First-principles data

## [Ru(H2PO4)(OH)3(H2O)2] in water, octahedral, triplet, ligand bound by 1 phosphoryl O, protonated at phosphoryl O ×2; ligand, in any protonation state: phosphate
ωB97M-V/SMD//B3LYP-D4 with no outer waters results
bond order (Wiberg) between Ru and the ligand phosphoryl O: 0.41
lowest Ru–OH Wiberg bond index: 0.62
highest WBI among the Ru–OH bonds: 0.80
min. Ru–O(aqua) Wiberg bond order (WBO): 0.25
maximum ruthenium–water bond order (Wiberg): 0.27